DFT results

| formula | system | functional | remark | d_min(Mo_molecule–C_inhibitor) [Å] | elevation of the precursor's Mo above the highest non-hydrogen atom of the undisturbed layer [Å] | net molecular charge in the adsorbed state (Bader partitioning) [e] |
|---|---|---|---|---|---|---|
| pristine TiN(100) | MoOF4 adsorbed on a full inhibitor layer of butanethiol (bound by BuSH → C4H9S* + ½ H2; 5.6 per nm²), surface cell area 1.78 nm² | r2SCAN+rVV10 | its electronic state is in doubt; the adsorbed precursor is ionized, so this holds only at about one per cell; the reference layer relaxed to a lower form | 3.35 | 2.9 | -0.41 |